Pca2_1 HfO$_2$ (011) slab in vacuum (8 cation layers), polar direction c, strained +3% along both in-plane directions, compensating ions added per 39 Å² cell: 1 OH⁻ on the positive side, 1 H⁺ on the negative side
functional: r2SCAN+rVV10
remark: not checked against measurements
ECN of cation layer 1 from the P+ surface: 5.4
ECN of cation layer 2 from the P+ surface: 6.5
ECN of cation layer 3 from the P+ surface: 6.7
ECN of cation layer 4 from the P+ surface: 6.5
ECN of cation layer 5 from the P+ surface: 6.5
ECN of cation layer 6 from the P+ surface: 6.4

Pca2_1 ZrO$_2$ (100) slab in vacuum (3 cation layers), uncapped clean surfaces, c-axis polar
functional: r2SCAN+rVV10
remark: not checked against measurements; the film left that phase as it relaxed, and what it became depends on the search
effective CN in cation plane 1, numbered from the surface inward and averaged over both faces: 4.5
effective CN in cation plane 2, numbered from the surface inward and averaged over both faces: 5.1

Pca2_1 Hf$_{0.5}$Zr$_{0.5}$O$_2$ (111) slab in vacuum (5 cation layers), both faces modified, each with 1 × (2 F replacing one O) per 45 Å² cell, Hf and Zr occupying alternate planes, polar along c
functional: r2SCAN+rVV10
remark: not checked against measurements
ECN of cation layer 1 from the P+ surface: 5.8
ECN of cation layer 2 from the P+ surface: 6.7
ECN of cation layer 3 from the P+ surface: 6.5
ECN of cation layer 4 from the P+ surface: 6.5
ECN of cation layer 5 from the P+ surface: 5.7